DFT results

TlMnVBr6 (space group P312, #149), neutral vanadium interstitial, 27-atom cell
functional: HSE
density of states within about 0.4 eV of the Fermi energy: 0.118 states/eV per atom
spin polarization near the Fermi level: 100 %
net spin magnetic moment per cell: 26 Bohr magnetons
largest local magnetic moment (spin contribution): 4.640 Bohr magnetons

Sr5Tl3 (space group Fmmm, #69), neutral H_i defect, 32-atom cell
functional: r²SCAN
density of states within about 0.4 eV of the Fermi energy: 0.980 states/eV per atom

ZrTiCu (space group P4/nmm, #129), vanadium at the Ti position, 1 in 8
functional: GGA-PBEsol
density of states within about 0.4 eV of the Fermi energy: 0.839 states/eV per atom

Fe2Pd (space group Fd-3m, #227), neutral Pd_Fe defect, 24-atom cell
functional: GGA-PBEsol
density of states within about 0.4 eV of the Fermi energy: 0.845 states/eV per atom
spin polarization near the Fermi level: -15.81 %
net spin magnetic moment per cell: 37.58 Bohr magnetons
largest local magnetic moment (spin contribution): 2.379 Bohr magnetons

Sc3Zr3MnAs2 (space group P31m, #157), neutral Zr_i defect, 27-atom cell
functional: HSE12s
density of states within about 0.4 eV of the Fermi energy: 0.640 states/eV per atom

MoNi14Ga (space group P4/mmm, #123), neutral H_i defect, 32-atom cell
functional: GGA-PBEsol
density of states within about 0.4 eV of the Fermi energy: 1.349 states/eV per atom
spin polarization near the Fermi level: -30.06 %
net spin magnetic moment per cell: 7.498 Bohr magnetons
largest local magnetic moment (spin contribution): 0.665 Bohr magnetons

Ta2TiNb3Pt2 (space group C2)
functional: SOGGA
density of states within about 0.4 eV of the Fermi energy: 0.852 states/eV per atom
E_mix (ref. Ta3Nb3Pt2 and Ti3Nb3Pt2, both R32): -9.484 meV atom⁻¹

Au14CuIn (space group Amm2, #38)
functional: GGA-PBEsol
density of states within about 0.4 eV of the Fermi energy: 0.298 states/eV per atom

Ti5AuIn4 (space group P4/mmm)
functional: r²SCAN
density of states within about 0.4 eV of the Fermi energy: 0.834 states/eV per atom

LaZr2Ga2 (space group I4/mmm, #139), neutral Ga_La defect, 25-atom cell
functional: GGA-PBEsol
density of states within about 0.4 eV of the Fermi energy: 1.087 states/eV per atom

Bi4As3 (space group R-3m, #166), Pb_Bi defect (3-fold site), 1 in 16
functional: r²SCAN
density of states within about 0.4 eV of the Fermi energy: 0.486 states/eV per atom

MoP2 (space group Cmc21, #36), Se_Mo defect, 1 in 12
functional: r2SCAN+SOC
density of states within about 0.4 eV of the Fermi energy: 0.174 states/eV per atom

Ba2TiMoO6 (space group I4/mmm), neutral Ba vacancy, 30-atom cell
functional: GGA-PBEsol
density of states within about 0.4 eV of the Fermi energy: 0.287 states/eV per atom

Sr3Pd4Sn7 (space group P-1, #2)
functional: r²SCAN
density of states within about 0.4 eV of the Fermi energy: 0.419 states/eV per atom

Sr2PdZn (space group R3m), neutral Zn-on-Pd antisite, 28-atom cell
functional: HSE
density of states within about 0.4 eV of the Fermi energy: 0.559 states/eV per atom

Y10Ga3As3 (space group P-62m, #189), Hf_Y defect (8-fold site), 10% Hf
functional: HISS
density of states within about 0.4 eV of the Fermi energy: 0.437 states/eV per atom

HfZr5P6 (space group C2/m, #12), W_Zr defect (site 3 of 3), 1 in 15
functional: vdW-DF2
density of states within about 0.4 eV of the Fermi energy: 0.533 states/eV per atom

SrCu2O3 (space group Cmmm), Se substituting for O (6-fold site), 1 in 18
functional: HSE
density of states within about 0.4 eV of the Fermi energy: 0.220 states/eV per atom

Ba2SrPd9 (space group C2/m, #12), neutral V_Ba defect, 36-atom cell
functional: r2SCAN+SOC
remark: doubtful: the average over energy may be far from the value at the Fermi level itself, and can even change the other way
density of states within about 0.4 eV of the Fermi energy: 0.721 states/eV per atom

SnGeTe3 (space group P-31m, #162)
functional: rev-vdW-DF2
density of states within about 0.4 eV of the Fermi energy: 0.364 states/eV per atom

Zr3Se2Te4 (space group P-3m1, #164), neutral V_Se defect, 36-atom cell
functional: r2SCAN+rVV10
density of states within about 0.4 eV of the Fermi energy: 0.331 states/eV per atom

PuH3 (space group P-3m1), Sc substituting for Pu, 1 in 12
functional: optB86b-vdW
density of states within about 0.4 eV of the Fermi energy: 0.952 states/eV per atom
spin polarization near the Fermi level: 8.86 %
net spin magnetic moment per cell: 4.932 Bohr magnetons
largest local magnetic moment (spin contribution): 4.796 Bohr magnetons

Ni3Si4 (space group R-3m, #166), Sn_Si defect (6-fold site), 1 in 16
functional: HISS
density of states within about 0.4 eV of the Fermi energy: 0.218 states/eV per atom

Ag4Sn3Se8 (space group R-3m)
functional: r²SCAN
density of states within about 0.4 eV of the Fermi energy: 0.245 states/eV per atom

La3IrAu (space group Cmcm, #63)
functional: optB88-vdW
density of states within about 0.4 eV of the Fermi energy: 0.973 states/eV per atom

Pt3Ge2 (space group Cmcm, #63), Re_Pt defect (10-fold site), 1 in 18
functional: r²SCAN
density of states within about 0.4 eV of the Fermi energy: 0.408 states/eV per atom

IrRhIn2 (space group P4/mmm, #123), neutral In_Rh defect, 32-atom cell
functional: HSE
density of states within about 0.4 eV of the Fermi energy: 0.353 states/eV per atom

L12 ScAl3 (space group Pm-3m), neutral Al vacancy, 32-atom cell
functional: GGA-PBEsol
density of states within about 0.4 eV of the Fermi energy: 0.354 states/eV per atom

MoAlGe (space group Fmm2)
functional: WC
density of states within about 0.4 eV of the Fermi energy: 0.615 states/eV per atom

CrSnO4 (space group I-4m2, #119), neutral Cr_i defect, 30-atom cell
functional: GGA-PBEsol
density of states within about 0.4 eV of the Fermi energy: 0.228 states/eV per atom
spin polarization near the Fermi level: 96.99 %
net spin magnetic moment per cell: 16 Bohr magnetons

Mn5FeGe3 (space group P63/mcm, #193), Mo_Mn defect (11-fold site), 1 in 20
functional: GGA-PBEsol
density of states within about 0.4 eV of the Fermi energy: 0.819 states/eV per atom
spin polarization near the Fermi level: 3.95 %
net spin magnetic moment per cell: 48.83 Bohr magnetons
largest local magnetic moment (spin contribution): 2.312 Bohr magnetons

BaIrP (space group P213, #198), S_P defect, 1 in 8
functional: r²SCAN
density of states within about 0.4 eV of the Fermi energy: 0.257 states/eV per atom